First-principles data

[LAK] WC [Cmcm] (remark: doubtful: it includes the strain energy of another functional's geometry): E_form = 0.5 eV/atom [observed: WC (hexagonal, P-6m2): formation enthalpy = -38.1 kJ/mol (298 K, error above 10%)]
[PW91] NiPtSi₂ [Pmn2₁]: near-Fermi-level density of states (DOS, window half-width ≈ 0.2 eV) = 0.271 states/eV per atom
[PET-MAD-S 1.6+D3(BJ) (machine-learned potential)] P4SeS5 [Cm], at 2 GPa: lowest optical-branch frequency at the BZ center (negative for an imaginary mode) = 51.22 cm^-1
[HSE06@PBE] zinc tungstate [P2/c], +1% biaxial strain in the (001) plane: theoretical minimum direct band gap = 4.701 eV